Crystal  Symmetry  Case  experimental value  Method  Remark  Result
B6O  R-3m  -1% biaxial strain in the (0001) plane  -  LAK  doubtful  directionally averaged hole effective mass (harmonic mean) 0.527 m0
BAlP₂  P-4m2, No. 115  -  -  DFT (LDA)  -  directionally averaged hole effective mass (harmonic mean) 0.316 m0
Ge2STe  R3m  +1.5% biaxial strain in the (0001) plane  -  DFT (LDA)  -  directionally averaged hole effective mass (harmonic mean) 0.111 m0; strain energy 3.615 meV atom⁻¹; ⟨σ∥⟩ (tension positive) 1.711 GPa
cuprite (dicopper oxide)  -  at 8 gigapascals  Cu2O (Pn-3m) at ambient pressure: hole mass 0.56 m_e  DFT (r2SCAN)  -  directionally averaged hole effective mass (harmonic mean) 0.359 m0
3C-carborundum  F-43m, No. 216  -2% [110] uniaxial strain  unstrained SiC (3C, F-43m): hole mass 0.45 m_e  DFT-PBE  -  directionally averaged hole effective mass (harmonic mean) 0.505 m0
copper lanthanum aluminum oxide (Cu₃LaAl₂O₆)  C2/m, No. 12  -  -  PBE+U  -  directionally averaged hole effective mass (harmonic mean) 1.810 m0
rhombohedral sodium azide  -  -  -  DFT (r2SCAN)  -  directionally averaged hole effective mass (harmonic mean) 2.119 m0
boron nitride (BN)  P-6m2, No. 187  -4.5% equibiaxial strain in (0001)  -  DFT (LDA)  doubtful  directionally averaged hole effective mass (harmonic mean) 0.835 m0
ordered Ga₀.₇₅Al₀.₂₅P  P-43m, No. 215  same cell size and shape as Ga₃AlAs₄  -  DFT-PBEsol  -  directionally averaged hole effective mass (harmonic mean) 0.183 m0
ordered Sc₀.₅In₀.₅N  P3m1, No. 156  -  -  PW91+SOC  doubtful  directionally averaged hole effective mass (harmonic mean) 0.593 m0
CuAu-ordered Ga₀.₅Al₀.₅N  P-4m2, No. 115  -  -  DFT-PBEsol  -  directionally averaged hole effective mass (harmonic mean) 0.511 m0; Voigt–Reuss–Hill shear modulus 111.6 GPa; Young's modulus (Voigt–Reuss–Hill average) 281.1 GPa; single-crystal elastic constant C11 382.2 GPa; single-crystal elastic constant C12 51.29 GPa
yttrium scandium gallium nitride (YScGaN₃)  P3m1, No. 156  -2.25% (0001) biaxial strain, out-of-plane dimension fixed  -  rVV10  -  directionally averaged hole effective mass (harmonic mean) 0.623 m0
zinc indium gallium selenide (ZnInGaSe₄)  I-4, No. 82  -  -  mBJ  -  directionally averaged hole effective mass (harmonic mean) 0.405 m0
magnesium zinc sulfide (MgZn₂S₃)  I-4m2, No. 119  same cell size and shape as CdZn₂S₃  -  DFT-PBEsol  -  directionally averaged hole effective mass (harmonic mean) 0.449 m0
beryllium magnesium zinc telluride (BeMgZnTe₃)  P3m1, No. 156  -  -  DFT-PBE  -  directionally averaged hole effective mass (harmonic mean) 0.317 m0; Voigt–Reuss–Hill shear modulus 20.19 GPa; Young's modulus (Voigt–Reuss–Hill average) 52.35 GPa; single-crystal elastic constant C11 71.98 GPa; single-crystal elastic constant C12 27.65 GPa
InAl₂As₂Sb  I-4m2, No. 119  same cell size and shape as InAl₂P₂Sb  -  DFT-PBEsol  -  directionally averaged hole effective mass (harmonic mean) 0.170 m0
B1 barium monoselenide  -  -0.5% [110] uniaxial strain  -  vdW-DF-C09  -  directionally averaged hole effective mass (harmonic mean) 0.446 m0; strain energy 0.138 meV atom⁻¹; uniaxial stress (tension positive) -0.247 GPa
rock-salt NaCl  Fm-3m  at 6 GPa  -  revPBE  -  directionally averaged hole effective mass (harmonic mean) 1.147 m0
InGa2P3  I-4m2  -  -  DFT (r2SCAN)  -  directionally averaged hole effective mass (harmonic mean) 0.218 m0
sodium mercury iodide (Na₂HgI₄)  P-42m, No. 111  -  -  DFT (r2SCAN)  -  directionally averaged hole effective mass (harmonic mean) 1.105 m0
ordered Mg₀.₅Zn₀.₅O  P-4m2, No. 115  -  -  DFT-PBEsol  -  directionally averaged hole effective mass (harmonic mean) 0.806 m0; Voigt–Reuss–Hill shear modulus 42.02 GPa; Young's modulus (Voigt–Reuss–Hill average) 114.0 GPa; single-crystal elastic constant C11 213.8 GPa; single-crystal elastic constant C12 71.33 GPa
zincblende zinc monoselenide  -  -1.5% equibiaxial strain in (001)  unstrained ZnSe (zincblende, F-43m): hole mass 0.6 m_e (300 K)  r²SCAN+D3(BJ)  -  directionally averaged hole effective mass (harmonic mean) 0.281 m0; strain energy 2.689 meV atom⁻¹; ⟨σ∥⟩ (tension positive) -1.314 GPa
ScYN2  R3m  -  -  DFT (LDA)  doubtful  directionally averaged hole effective mass (harmonic mean) 1.533 m0
indium monochloride (InCl)  Fm-3m, No. 225  -  -  DFT (r2SCAN)  -  directionally averaged hole effective mass (harmonic mean) 0.344 m0